Computed values

rev-vdW-DF2 predicts that the reaction Co(tmeda)Cl2* → Co(tmeda)Cl* + Cl* on Si-terminated CoSi2(111) precovered with 2.7 N(CH3)2 per nm² (1.49 nm² cell, tmeda: tetramethylethylenediamine) (remark: this method missed its lab check on clean surfaces' barriers; the clean surface was searched harder than the layer; only an estimate, as no saddle converged; it binds differently on the clean surface) has a coverage-induced shift of the transition-state energy from its clean-surface value, both relative to the gas phase of 0.63 eV.
rev-vdW-DF2 predicts that the elementary step *(CH3)3CNH2 → *CH3C(CH2)(CH3)NH2 + *H on Rh(111) in the presence of 1.9 adsorbed MeCp per nm² (supercell area of 1.57 nm²) (remark: this method missed its lab check on clean surfaces' barriers; the clean surface's cell may differ in width) has a coverage-induced shift of the transition-state energy from its clean-surface value, both relative to the gas phase of 0.38 eV.
rev-vdW-DF2 predicts that the reaction Ir(EtCp)(CO)2* → Ir(cyclo[C(CHCH3)CHCHCHCH])(CO)2* + H* on Ir(111) precovered with 5.6 CO per nm² (supercell area of 1.61 nm²) (remark: this method missed its lab check on clean surfaces' barriers; it binds differently on the clean surface) has a coverage-induced shift of the transition-state energy from its clean-surface value, both relative to the gas phase of 1.14 eV.
rev-vdW-DF2 gives the reaction HCOOH* → COOH* + H* on Ru(0001) precovered with 1.3 dmpd per nm² (1.59 nm² cell, dmpd: 2,4-dimethylpentadienyl) (remark: this method missed its lab check on clean surfaces' barriers; the saddle has no imaginary mode on a rigid slab; the clean surface's cell may differ in width) a coverage-induced shift of the transition-state energy from its clean-surface value, both relative to the gas phase of 0.09 eV.